DFT results

## hafnium vanadium oxide (HfV2O6) (P4_2/mnm)
HSE06 hybrid DFT results
site magnetic moment (max.): 0.81 μB
spontaneous magnetization: 0.24 T
energy change from FM to the most stable non-FM ordering: 8 meV per magnetic atom

## LaMnNbO6Sr (P2_1)
r2SCAN meta-GGA results
site magnetic moment (max.): 4.12 μB
spontaneous magnetization: 0.00 T
energy change from FM to the most stable non-FM ordering: -11 meV per magnetic atom